DFT results

HSE06 with spin–orbit coupling gives In0.25Al0.75As0.375P0.625/Ge, strained to GaAs (110) a valence-band offset (first layer minus the second layer) of -1.283 eV, a calculated band gap of the first layer of 2.006 eV and a calculated band gap of the second layer of 0.711 eV.

HSE06 with spin–orbit coupling gives AlxGa1−xN (x = 0.5)/GaN, strained to GaN (10−10) (remark: this method failed a lab check: barrier for holes) a valence-band offset (first layer minus the second layer) of -0.253 eV.

HSE06 with spin–orbit coupling gives Zn0.375Mg0.625Se0.375Te0.625/In0.75Al0.125Ga0.125As0.75Sb0.25, strained to InAs (110) a valence-band offset (first layer minus the second layer) of -0.904 eV, a calculated band gap of the first layer of 2.378 eV and a calculated band gap of the second layer of 0.348 eV.

In experiments on the interface of InSb with CdTe, the valence band offset is 0.87 eV (InSb's edge is the higher). HSE06 with spin–orbit coupling predicts that CdTe/InSb, strained to InSb (110) has a valence-band offset (first layer minus the second layer) of -0.709 eV, a calculated band gap of the first layer of 1.267 eV and a calculated band gap of the second layer of 0.077 eV.